Simulation summary

orthorhombic HfTaB2 in Amm2, orthorhombic, (0 0 1) surface plane, sites: 2 by the study of adsorption in the RPA (on RPBE's orbitals and structures) → random-phase approximation (RPA) energy of atop-bound F minus that at its lowest-energy alternative site 0.28 eV